Formula; Space group; System; lab value; Functional; Remark; Result
MgO3Zn2; Cm, #8; Cu replacing Mg (site 1 of 2), 1 in 6; -; PBE0; -; "calculated HOMO-LUMO gap 3.696 eV; total spin magnetic moment of the cell 1 μB; highest spin magnetic moment among all atomic sites 0.776 μB"
NbO4Zr; P-4m2, #115; -; -; PBE; doubtful; D(E) averaged from about 0.4 eV below to about 0.4 eV above E_F 0.506 states/eV per atom
C2Ge3Si3Sn2; Cm, #8; Ga replacing Sn (4-fold site), 1 in 6; -; LDA; -; D(E) averaged from about 0.4 eV below to about 0.4 eV above E_F 0.169 states/eV per atom
InAlN2; Pna21; (010) surface, 10.0 Å film; -; PBE; doubtful: it includes the strain energy of another functional's geometry; surface energy γ 1.72 J/m2
GeP2Si; Cm, #8; -; -; PBE+D3(BJ); -; formation energy -0.07 eV atom⁻¹
zirconium cobalt hydride (ZrCoH3); Cmcm, #63; -; -; PET-OMat-S (machine-learned potential); -; formation energy -0.43 eV atom⁻¹
HgLi3; Fm-3m, #225; -; -; PBE+D3; -; calculated band gap 0.00 eV
GaAlN2; P3m1; neutral Ga vacancy (site 3 of 3), 48-atom cell; -; PBE; -; "calculated width of the largest electronic gap close to E_F 1.034 eV; calculated HOMO-LUMO gap 0.105 eV"
Ag2Ru; Fm-3m, #225; -; -; PET-OMat-S (machine-learned potential); -; volume per atom 20.2 Å³/atom
HgMgTe3Zn; P3m1, #156; -; -; r2SCAN; -; Debye temperature from elastic wave velocities 174.2 K
NbO5Ta; P21/m, #11; (010) surface, 5.8 Å film; -; PBE; -; E_vac − E_VBM 6.19 eV
HfS5SeZr; Pm, #6; -; -; LDA; -; directional harmonic mean hole mass ⟨1/m_h*⟩⁻¹ 0.593 mₑ
Ca2HfO6Zr; R3m, #160; -; -; r2SCAN; -; volume per atom 13.9 Å³/atom
zinc-blende InSb; F-43m; (110) surface, 11.5 Å film; ionisation energy 4.84 eV (single crystal, (110) face, 1x1 surface); PBEsol; -; E_vac − E_VBM 4.53 eV
GaHg; P213, #198; (001) surface, 8.6 Å film; -; PBE; -; surface energy γ 0.09 J/m2
CdHg; R-3m, #166; (11-20) surface, 10.6 Å film; -; PBE; -; electron work function 4.04 eV
GeSi2Sn; R3m, #160; Bi replacing Ge, 1 in 7; -; PET-OMAD-S (machine-learned potential); -; substitution energy E_sub 1.02 eV
MoSi6W2; C2/m, #12; -; -; PBE; doubtful; D(E) averaged from about 0.2 eV below to about 0.2 eV above E_F 0.088 states/eV per atom
YLuV2O8; I-4; -; -; PBE; -; bulk modulus B 144 GPa
3R-molybdenum ditelluride; -; isolated sheet, 1 layer; MoTe2 (P63/mmc): ionisation energy 4.9 eV ((0001) face, photoemission); HSE06@PBE; -; E_vac − E_VBM 4.96 eV
Co2Fe3; -; (0001) thin film, about 8 Å thick ({111} on the underlying cubic axes), with Ni for the outermost Co; -; PBE; -; electron work function 4.38 eV
AsGa2N; C2/m, #12; (110) surface, 6.8 Å film; -; PET-MAD-S 1.6 (machine-learned potential); -; surface energy γ 0.97 J/m2
FeB-type titanium monosilicide; -; (100) surface, 16.1 Å film; -; LDA; -; D(E) averaged from about 0.2 eV below to about 0.2 eV above E_F 0.517 states/eV per atom
Sb4Se3Te3; C2/m, #12; (010) surface, 8.3 Å film; -; PBEsol; -; E_vac − E_VBM 4.82 eV